compound & space group & system & theory & remark & formation energy [eV per atom] \\
\hline
LiCu3Mn2F12 & Cmmm & - & PBE+U & - & -2.4 \\
NbSSe & P-6m2 & P-6m2 order with 5% unlike pairs & DFT (LDA) & doubtful: it includes the strain energy of another functional's geometry & -1.1 \\
TaO2F & P4/mmm & - & DFT (r2SCAN) & - & -3.1 \\
EuPt2Ge & Pnma & - & PBE+U & - & -0.8 \\
Ba8As4OH2 & I4/mmm, tetragonal & - & DFT (PBEsol) & - & -1.2 \\
Hg2Zn2S3Se & P3m1, trigonal & - & PET-OMat-S (machine-learned potential) & - & -0.4 \\
Fe2CoNi & P2/m & - & DFT (r2SCAN) & doubtful: it includes the strain energy of another functional's geometry & -0.1 \\
Mg2Sc & P6_3/mmc, hexagonal & - & DFT (PBEsol) & - & 0.0 \\
In6PAs3Sb2 & Pmm2 & - & PET-MAD-S 1.6+D3(BJ) (machine-learned potential) & - & -0.3 \\
SnCuO2 & P4mm, tetragonal & - & DFT (LDA) & doubtful: it includes the strain energy of another functional's geometry & -1.1 \\
PtCu5 & C2/m & - & PBE+rVV10L & doubtful: it includes the strain energy of another functional's geometry & -0.1 \\
ZrTiSi2 & Pmn2_1, orthorhombic & - & PET-MAD-S 1.6 (machine-learned potential) & - & -0.9 \\
BaSrZr2O6 & Fm-3m, cubic & - & rSCAN & - & -3.6 \\
CuAlNF & P3m1, trigonal & - & WC & - & -1.4 \\
LiAg3I4 & C2/m, monoclinic & - & MACE-MPA-0 (machine-learned potential) & - & -0.6 \\
Cd3Pb3S5Se & P3m1, trigonal & - & MS2 & doubtful: it includes the strain energy of another functional's geometry & -0.5 \\
Y2Sc3GaN6 & Cm, monoclinic & - & MACE-MPA-0+D3(BJ) (machine-learned potential) & - & -1.6 \\
In4PAs2Sb & Pmm2 & - & DFT (LDA) & doubtful: it includes the strain energy of another functional's geometry & -0.2 \\
GeSb2Te4 & - & sheet & r2SCAN+rVV10 & doubtful: it includes the strain energy of another functional's geometry & -0.1 \\
InGaSb2 & P3m1, trigonal & - & DFT (r2SCAN) & doubtful: it includes the strain energy of another functional's geometry & -0.2 \\
CaSrSn2Se6 & Imm2, orthorhombic & - & PET-MAD-S 1.6 (machine-learned potential) & - & -1.0 \\
Ti2Ta3C3Sn2 & P3m1 & - & PET-OMat-S (machine-learned potential) & - & 0.4 \\
HfZr4Se10 & I4/m & - & DFT (PBE) & - & -1.0 \\
MgZnO2 & R3m, rhombohedral & - & PBE+D4 & - & -2.0 \\
Mo3Co3Ge2Si & P-6, hexagonal & - & LAK & doubtful: it includes the strain energy of another functional's geometry & 0.0 \\
cubic PbZrO3 & - & - & DFT (PBEsol) & - & -2.5 \\
TiMoS2Se2 & - & sheet & DFT (PBEsol) & - & -0.9 \\
Ag2Li3Cl4Br & R3m, rhombohedral & - & DFT (PBEsol) & - & -1.3 \\
InGa2AlSe6 & R3, rhombohedral & - & LAK & doubtful: it includes the strain energy of another functional's geometry & -0.6 \\
Sc2In2BN5 & R3m & - & PET-OMat-S (machine-learned potential) & - & -0.3 \\
Ge2SSe & R-3m, rhombohedral & - & DFT (PBE) & - & -0.2 \\
PtTe & P6_3/mmc, hexagonal & - & PET-OMAD-S (machine-learned potential) & doubtful: it includes the strain energy of another functional's geometry & -0.2 \\